[HSE06 hybrid DFT] Au1 F6 Li1 (space group No. 148): computed band gap = 4.28 eV
[r2SCAN meta-GGA] BaUO4 (space group R-3m): bulk modulus = 139 GPa
[r2SCAN meta-GGA] Ba1 O3 Se1 (space group No. 11): electronic permittivity by r2SCAN = 3.15
[r²SCAN+U] FeGaF6 (space group R-3): largest atomic moment = 4.12 μB, magnetisation = 0.00 T, lead of parallel spins over the best other order = -4 meV per magnetic atom
[r²SCAN+U] orthorhombic perovskite CeMnO3: volume = 12.3 Å³/atom
[r2SCAN meta-GGA] Cu1 F4 Li1 (space group No. 36): largest atomic moment = 1.12 μB, magnetisation = 0.00 T, lead of parallel spins over the best other order = -216 meV per magnetic atom
[HSEsol] Ag1 Br6 Ir1 Rb2 (space group No. 87): computed least direct gap = 2.24 eV, computed band gap with spin-orbit coupling = 2.00 eV, density = 5.47 g/cm³, energy above competing phases = 31 meV/atom
[r2SCAN meta-GGA] Fe1 La3 O6 (space group No. 36): net moment = 0.50 μB/atom